First-principles data

SrMg<sub>3</sub>(P<sub>2</sub>O<sub>7</sub>)<sub>2</sub> (P2<sub>1</sub>/c, monoclinic) by r2SCAN meta-GGA → energy separation between the two highest valence bands 0.00 eV
NiSi (C2/m, monoclinic) by r2SCAN meta-GGA → minimum nickel–silicon bond distance d<sub>min</sub> 2.28 angstrom
Hf<sub>4</sub>AuZnC<sub>2</sub> (P-6m2, hexagonal) by r2SCAN meta-GGA → N(E<sub>F</sub>) including spin-orbit coupling 0.51 per eV per atom
K<sub>4</sub>Np<sub>3</sub>HfS<sub>8</sub> (R-3m, rhombohedral) by HSE06 hybrid DFT → theoretical band gap 0.0 eV
Mg3Ag2Zn5 (P-1) by r2SCAN meta-GGA → Ag 4d contribution to N(E<sub>F</sub>) in states per eV per Ag atom 0.025, Zn 3d contribution to N(E<sub>F</sub>) in states per eV per Zn atom 0.004
Fe<sub>6</sub>Ge<sub>2</sub>P (P-62m, hexagonal) by r2SCAN meta-GGA → average Fe Bader charge 0.30 e, average Ge Bader charge -0.46 e, average P Bader charge -0.87 e
Na<sub>2</sub>CaHfS<sub>4</sub> (P2/m, monoclinic) by r2SCAN meta-GGA → ΔH<sub>f</sub> -1.9 eV atom⁻¹
C<sub>4</sub>H<sub>8</sub>Br<sub>4</sub>O<sub>2</sub>Sn (Pbcn, orthorhombic) by r2SCAN+rVV10 → average Bader volume of Sn 13.7 Å3, average Bader volume of H 6.1 Å3, average Bader volume of C 7.3 Å3, average Bader volume of O 11.2 Å3, average Bader volume of Br 38.6 Å3
Mg<sub>2</sub>AuGe (Pmmn, orthorhombic) by r2SCAN meta-GGA → abs. cross section per particle volume (small sphere in water, 400–700 nm) 14 μm²/μm³, abs. cross section per particle volume (small sphere in water, 700–1350 nm) 2.0 μm²/μm³
Cs<sub>2</sub>VAt<sub>5</sub> (Fmm2, orthorhombic) by r2SCAN+rVV10 → average Bader volume of Cs 41.4 Å3, average Bader volume of V 14.1 Å3, average Bader volume of At 55.6 Å3
KMo3Te3 (P63/m) by r2SCAN+rVV10 → Mo NQCC (absolute value) 3.66 MHz, highest Mo NQR frequency 1.06 MHz, zz component of the Te electric-field-gradient tensor in its principal axis system -18.0 ×10²¹ V/m², asymmetry parameter η of the Te EFG tensor 0.77
C<sub>30</sub>H<sub>30</sub>N<sub>8</sub>O<sub>6</sub> (P-1, triclinic) by r2SCAN+rVV10 → CBM effective mass 9.80 m_0
Ca<sub>2</sub>NiRhGe<sub>4</sub> (Amm2, orthorhombic) by r2SCAN meta-GGA → spectral reflectance R(λ) at 450 nm 41 %, spectral reflectance R(λ) at 550 nm 41 %, spectral reflectance R(λ) at 633 nm 44 %, spectral reflectance R(λ) at 650 nm 45 %
CuSb (Cmcm, orthorhombic) by r2SCAN meta-GGA → Cu 3d contribution to N(E<sub>F</sub>) in states per eV per Cu atom 0.11, Sb 5s contribution to N(E<sub>F</sub>) in states per eV per Sb atom 0.043, Sb 5p contribution to N(E<sub>F</sub>) in states per eV per Sb atom 0.42
VPd9Bi2 (P4/mmm) by r2SCAN meta-GGA → abs(m<sub>spin</sub>) on V (SOC) 1.89 μB
Sr<sub>3</sub>Mg<sub>4</sub>Au<sub>4</sub> (Immm, orthorhombic) by r2SCAN meta-GGA → ε<sub>2</sub>^inter(3 eV) 5.8, ε<sub>2</sub>^inter(5 eV) 4.0
MgCO3·3H2O (P21/c) by r2SCAN+rVV10 shifted to the HSE06 gap → static index of refraction (electronic only) 1.50, electronic contribution to the dielectric constant 2.24, refractive index at 589 nm 1.51, birefringence Δn at long wavelengths 0.113, Δn(589 nm) 0.117, Abbe number 79; vs observed: refractive index = 1.5 (nesquehonite, at 589 nm, single rounded value)
RbSc<sub>5</sub>Te<sub>8</sub> (C2/m, monoclinic) by r2SCAN+rVV10 → electron effective mass along b 0.50 m_0, effective electron mass at 6° to the a direction 0.79 m_0, electron effective mass in a direction tilted 6 degrees from the perpendicular to the ab plane 1.7 m_0
C<sub>12</sub>H<sub>14</sub>Cl<sub>2</sub>Te (P-1, triclinic) by r2SCAN+rVV10 → minimum carbon–hydrogen bond distance d<sub>min</sub> 1.08 angstrom, closest C–C contact distance 1.21 angstrom, minimum carbon–tellurium bond distance d<sub>min</sub> 2.02 angstrom, minimum tellurium–chlorine bond distance d<sub>min</sub> 2.51 angstrom
ZrFe<sub>4</sub>Sn (F-43m, cubic) by r2SCAN+SOC → net spin magnetization 1.26 T
YPdZn (C2/m) by r2SCAN meta-GGA → Y 4d contribution to N(E<sub>F</sub>) in states per eV per Y atom 0.98, Pd 4d contribution to N(E<sub>F</sub>) in states per eV per Pd atom 0.14, Zn 3d contribution to N(E<sub>F</sub>) in states per eV per Zn atom 0.009
Sr2Rh3 (Cmce) by r2SCAN meta-GGA → ε′(633 nm) 0.92, dielectric loss factor ε″ at 633 nm wavelength 16
Rh<sub>3</sub>As<sub>2</sub> (P2<sub>1</sub>/m, monoclinic) by r2SCAN meta-GGA → abs. cross section per particle volume (small sphere in water, 400–700 nm) 13 μm²/μm³, abs. cross section per particle volume (small sphere in water, 700–1350 nm) 4.9 μm²/μm³
NiRuGaAl (Pmmm) by r2SCAN meta-GGA → ε<sub>2</sub>^inter(0.5 eV) 15, ε<sub>2</sub>^inter(0.75 eV) 17, ε<sub>2</sub>^inter(1 eV) 18, ε<sub>2</sub>^inter(1.25 eV) 21, ε<sub>2</sub>^inter(1.5 eV) 24, ε<sub>2</sub>^inter(2 eV) 19